compound; symmetry; system; theory; remark; result
CuAuSe4; P21/m; N on Se's site, site 2e at 0.57 0.25 0.63; r2SCAN with HSE06 band edges; -; "number of unpaired electrons in the 0 charge state 1; number of unpaired electrons in the -1 charge state 0.00"
Ba1 N2 Si1; No. 64; neutral N vacancy (VN), Wyckoff position 8f (0, 0.1, 0.42), in the N-rich limit; DFT-r2SCAN; -; energy of formation 4.57 eV
Ge1 Sb2 Te4; No. 160; As dopant on a Ge site (AsGe), Δμ at the growth limit of lowest defect ΔHf; r2SCAN+rVV10 with HSE06 band edges; further charges may be stable; "defect formation energy at the valence band maximum (q = +1) 0.41 eV; defect formation energy at the valence band maximum (q = -1) 1.02 eV"
KNaS; Pnma; S vacancy, in the growth that favours it most; r2SCAN with HSE06 band edges; further charges may be stable; "defect formation energy at the valence band maximum (q = +2) -3.08 eV; defect formation energy at the valence band maximum (q = +1) -1.71 eV; defect formation energy at the valence band maximum (q = 0) 0.97 eV"
Cs3NaMo2O8; P-3m1; (0001) surface, ending in half a plane of Cs over O, from the bulk band edges; DFT-HSE06; -; CBM depth below vacuum 1.36 eV
In₀.₆₂₅Mn₀.₃₇₅N; No. 186; disordered solid solution; DFT-r2SCAN; -; E_form -0.12 eV atom⁻¹
C1 N2 O1 Sr2; No. 166; H interstitial defect (Hᵢ); r2SCAN with HSE06 band edges; -; "(1+/1−) CTL above the VBM 2.90 eV; (1+/1−) CTL below the CBM 2.02 eV"
Ag1 As3 Rb2 Se6; No. 14; Sr dopant on an Ag site (SrAg); r2SCAN+rVV10 with HSE06 band edges; further charges may be stable; "(1+/1−) CTL above the VBM 1.32 eV; (1+/1−) CTL below the CBM 0.82 eV"
Ge-I; -; B on a lattice site next to a H interstitial defect (B_{Ge}–Hᵢ); DFT-HSE06; -; defect magnetic moment μ in the q = 0 state 0 μ_B
BaRhIn4; Pmma; In migration by the interstitial mechanism, path: the easiest that leads in all three directions; r2SCAN on a learned potential's paths; -; energy barrier for 3D migration 0.42 eV
HfSnO4; Cmmm; Er on Hf's site; r2SCAN with HSE06 band edges; further charges may be stable; "zero-phonon energy for electron capture at a centre of charge 0 3.48 eV; lattice reorganization energy λ (e⁻ capture, initial q = 0) 1.14 eV; average vibrational quantum for electron capture by a centre of charge 0 53 meV; lower limit on the Huang–Rhys factor for electron capture by a center of charge 0 21.4; classical barrier for nonradiative electron capture in the 0 charge state 1.21 eV; emission peak energy for radiative electron capture in charge state 0 2.35 eV"
Sr2NbN3; C2/c; N vacancy, site 8f at 0.17 0.34 0.37; DD-RSH-CAM; further charges may be stable; "(0/1−) CTL above the VBM 3.39 eV; (0/1−) CTL below the CBM 0.49 eV"
Ca1 Rh2 Y1 Zn1; No. 44; (1 0 1) surface, Zn-terminated, with Y beneath and, on the other side, Ca-terminated, with 2 Rh beneath; DFT-r2SCAN; -; "average surface energy 1.30 J/m2; directionally averaged mean tensile surface stress f 2.2 N/m"
ZnInF3; Cmcm; (021) surface, ending in F over InF and, on the other side, ending in F over Zn; r2SCAN+rVV10; -; "average surface energy 0.38 J/m2; directionally averaged mean tensile surface stress f -0.1 N/m"
β-Si3N4; P63/m; Hf on Si's site next to Hf on Si's site; DFT-HSE06; some electrons of Hf_Si–Hf_Si(-3) may be the host's own; defect magnetic moment μ in the q = -3 state 1 μ_B
TiCrC2; P63/mmc; (0001) surface, ending in half a plane of Ti over C; DFT-r2SCAN; -; mean of the two principal surface stresses (tension positive) 2.1 N/m